Simulation summary

Compound & Space group & Case & Method & Remark & Defect formation energy [eV] \\
\hline
W5Mo3 & Pmm2 & neutral W-on-Mo antisite (next to 4 Mo and 4 W), 32-atom cell, W-rich & OFR2 & doubtful: it includes the strain energy of another functional's geometry & -0.02 \\
indium gallium phosphide (In5GaP6) & Cm & neutral In vacancy (V_{In}) (site 3 of 5), relative to the pure elements, supercell of 36 atoms & r2SCAN & - & 4.87 \\
zirconium titanium tin selenide (Zr2TiSn2Se10) & C2/m & neutral Ti-on-Zr antisite defect (Ti_{Zr}), relative to the pure elements, supercell of 30 atoms & SCAN+rVV10 & doubtful: it includes the strain energy of another functional's geometry & 0.80 \\
Sr4Mg3Al intermetallic & P4/mmm & neutral Sr-on-Mg antisite defect (Sr_{Mg}) (8-fold site), relative to the pure elements, supercell of 32 atoms & PET-MAD-S 1.6 (machine-learned potential) & - & 0.65 \\
In8P5As2Sb & Amm2 & neutral P vacancy (V_{P}) (site 1 of 2), relative to the pure elements, supercell of 32 atoms & GAM & doubtful: it includes the strain energy of another functional's geometry & 1.89 \\
SrMgNiGa intermetallic & R3m & neutral Ga-on-Ni antisite defect (Ga_{Ni}), relative to the pure elements, supercell of 32 atoms & MACE-MPA-0 (machine-learned potential) & - & -0.28 \\
Ga6Al2AsSb7 & P3m1 & neutral Ga vacancy (site 2 of 6), 48-atom cell, from the pure elements & MACE-MPA-0+D3(BJ) (machine-learned potential) & - & 1.66 \\
ordered Hf0.2Ti0.8C & C2/m & neutral C vacancy (V_{C}) (next to 2 Hf and 4 Ti), relative to the pure elements, supercell of 30 atoms & r2SCAN & - & 1.04 \\
Ti3Ta2Nb2Ru7 & Pm & neutral Ru vacancy (site 2 of 7), 28-atom cell, from the pure elements & PBEsol & - & 2.05 \\
W3MoSSe7 & Pm & neutral Se vacancy (V_{Se}) (site 2 of 7), relative to the pure elements, supercell of 24 atoms & r2SCAN & doubtful: it includes the strain energy of another functional's geometry & 3.12 \\
Ge4Bi3InTe10 & Pm & neutral Ge-on-Te antisite (site 10 of 10), 36-atom cell, from the pure elements & r2SCAN & doubtful: it includes the strain energy of another functional's geometry & 1.35 \\
Hf4SnC2Bi & P-6m2 & neutral Bi-on-Hf antisite defect (Bi_{Hf}) (site 1 of 2), relative to the pure elements, supercell of 32 atoms & r2SCAN & - & 5.14 \\
AgCu4Zn8 intermetallic & C2/m & neutral H at an interstitial site (H_{i}), relative to the pure elements, supercell of 26 atoms & r2SCAN+D4 & - & 0.76 \\
indium gallium antimonide (In5GaSb6) & P2 & neutral In vacancy (V_{In}) (site 3 of 3), relative to the pure elements, supercell of 24 atoms & PET-OMat-S (machine-learned potential) & - & 2.13 \\
In4Ga3As4Sb3 & Cm & neutral As self-interstitial (As_{i}), relative to the pure elements, supercell of 42 atoms & LDA & doubtful: it includes the strain energy of another functional's geometry & 2.35 \\
Pb8S4Se3Te & P-1 & neutral Te-on-S antisite defect (Te_{S}) (site 1 of 2), relative to the pure elements, supercell of 32 atoms & SCAN+rVV10 & doubtful: it includes the strain energy of another functional's geometry & 0.61 \\